Calculated properties

MS2 gives Zr6CrAs2 (space group P-62m) (at 20 GPa) a density of electronic states g(E) within roughly 0.2 eV on either side of the Fermi level of 0.675 states/eV per atom.
r2SCAN gives Ni5Mo (space group P-62m) (under 10 GPa pressure) a density of electronic states g(E) within roughly 0.2 eV on either side of the Fermi level of 1.055 states/eV per atom.
mTASK predicts that SnIn2AgAu2 (space group R3m) ((0001) in-plane biaxial strain of -3.6%, no out-of-plane cell relaxation) has a density of electronic states g(E) within roughly 0.2 eV on either side of the Fermi level of 0.275 states/eV per atom.
PBEsol gives CuNb3 (space group Cmmm) a density of electronic states g(E) within roughly 0.2 eV on either side of the Fermi level of 0.797 states/eV per atom, a Fermi velocity averaged over the Fermi surface of 4.216 10⁵ m/s, a GH of 50.32 GPa, an E_VRH of 137.8 GPa, a VRH Poisson's ratio of 0.370 and an isotropic aggregate VP of 5.245 km s⁻¹.
Measurements on unstrained PdFe (P4/mmm) find an ordered moment of 2.9 μB (for Fe, neutron diffraction). PBEsol gives PdFe (space group Pm-3m) (on the lattice of CoFe) a density of electronic states g(E) within roughly 0.2 eV on either side of the Fermi level of 1.319 states/eV per atom, a Fermi velocity averaged over the Fermi surface of 3.057 10⁵ m/s, a spin polarization P close to the Fermi level of -75.71 % and a maximum atom-resolved spin moment of 2.694 μB.
optB88-vdW predicts that Ni2Se (space group Cmcm) (-1% [001] uniaxial strain) has a density of electronic states g(E) within roughly 0.2 eV on either side of the Fermi level of 1.102 states/eV per atom.
HISS+SOC gives Cd2TaTi3C2 (space group P3m1) (constrained to the Ti3TaIn2C2 lattice) a density of electronic states g(E) within roughly 0.2 eV on either side of the Fermi level of 0.378 states/eV per atom.
BEEF-vdW gives TaZr4N4 (space group I4/m) ((001) biaxial strain, ε = +3%) a density of electronic states g(E) within roughly 0.2 eV on either side of the Fermi level of 0.405 states/eV per atom, a strain-induced change in total energy of 35.88 meV/atom and a mean in-plane normal stress in the tension-positive convention of 13.65 GPa.
HSE06 predicts that CuIrFe4Ge2 (space group P-4m2) has a density of electronic states g(E) within roughly 0.2 eV on either side of the Fermi level of 0.304 states/eV per atom, a spin polarization P close to the Fermi level of -8.30 % and a maximum atom-resolved spin moment of 3.124 μB.
PBEsol gives WC (space group P4/nmm) a density of electronic states g(E) within roughly 0.2 eV on either side of the Fermi level of 0.452 states/eV per atom and a Fermi velocity averaged over the Fermi surface of 7.499 10⁵ m/s.
PBEsol gives Ru5Mn (space group Amm2) (constrained to the MnFe5 lattice) a density of electronic states g(E) within roughly 0.2 eV on either side of the Fermi level of 0.632 states/eV per atom.
r2SCAN gives WV3CN2 (space group Imm2) ((010) biaxial strain, ε = +1.2%) a density of electronic states g(E) within roughly 0.2 eV on either side of the Fermi level of 0.578 states/eV per atom, a strain-induced change in total energy of 6.352 meV/atom and a mean in-plane normal stress in the tension-positive convention of 8.420 GPa.